HISS run on interstitial O near the interface of amorphous HfO2 on monolayer WS2, 3.7 Å into the amorphous HfO2 from interface 2, bonded to 2 Hf at charge 0, bonded to 4 Hf at charge -2 (remark: one site in one model; shallow levels aren't counted; includes a wider rearrangement of the stack; the defect moves or rebonds away from this site; its depth differs with its charge) finished: stable charge state with the Fermi level at the VBM of monolayer WS2 = 0.00 e, energetically most favourable defect charge with the Fermi level at the CB edge of a single WS2 layer = -2 e